ClF₂NO [No. 6], element: O | BSE on r²SCAN | energy of the first O K-edge peak below the conduction band minimum (BSE): 4.5 eV | X-ray linear dichroism (XLD) at the oxygen K edge: 13.967 Mb
sulfuryl chloride [No. 43], element: O | BSE on r²SCAN | energy of the first O K-edge peak below the conduction band minimum (BSE): 3.7 eV | X-ray linear dichroism (XLD) at the oxygen K edge: 4.173 Mb